Simulation summary

[r²SCAN] orthorhombic yttrium aluminum oxide (YAlO₃) (No. 62): fixed-lattice el-ph contribution to dE_g/dT at 300 K = -0.71 meV/K, fixed-lattice el-ph contribution to ΔEg(ZPR) = -600 meV, phonon-induced band gap shift at 300 K (fixed lattice, including zero-point motion) = -705 meV
[r²SCAN] Hf3SnO8 (P2): fixed-lattice el-ph contribution to dE_g/dT at 300 K = -0.72 meV/K, fixed-lattice el-ph contribution to ΔEg(ZPR) = -528 meV, phonon-induced band gap shift at 300 K (fixed lattice, including zero-point motion) = -648 meV
[r²SCAN] rhombohedral cobalt indium tin sulfide (Co₃InSnS₂) (No. 166): slope of Eg(T) at 300 K from lattice expansion alone = 0.05 meV/K, zero-point lattice expansion (ZPLE) contribution to the band gap ZPR = 6 meV, lattice-expansion term of the band-gap renormalisation at 300 K = 17 meV
[r²SCAN] monoclinic Sr₂GeO₄ (No. 14): fixed-lattice el-ph contribution to dE_g/dT at 300 K = -1.37 meV/K, fixed-lattice el-ph contribution to ΔEg(ZPR) = -776 meV, phonon-induced band gap shift at 300 K (fixed lattice, including zero-point motion) = -1033 meV
[r²SCAN] monoclinic Ag₂Al₂Te₃Se (No. 5): slope of Eg(T) at 300 K from lattice expansion alone = -0.06 meV/K, zero-point lattice expansion (ZPLE) contribution to the band gap ZPR = -13 meV, lattice-expansion term of the band-gap renormalisation at 300 K = -21 meV
[r²SCAN] wurtzite-derived ZnSiN₂: bandgap temperature coefficient dE_g/dT at 300 K = -0.52 meV/K, band gap ZPR = -389 meV, band-gap renormalisation ΔEg at T = 300 K = -468 meV, thermal shift of the energy gap on going from 0 to 300 K = -79 meV, average electronic dielectric constant = 4.80
[r²SCAN] 2H-MoTe₂: fixed-lattice el-ph contribution to dE_g/dT at 300 K = -0.22 meV/K, fixed-lattice el-ph contribution to ΔEg(ZPR) = -29 meV, phonon-induced band gap shift at 300 K (fixed lattice, including zero-point motion) = -76 meV
[r²SCAN] orthorhombic magnesium zinc sulfide (MgZn₂S₃) (No. 36): fixed-lattice el-ph contribution to dE_g/dT at 300 K = -0.57 meV/K, fixed-lattice el-ph contribution to ΔEg(ZPR) = -142 meV, phonon-induced band gap shift at 300 K (fixed lattice, including zero-point motion) = -257 meV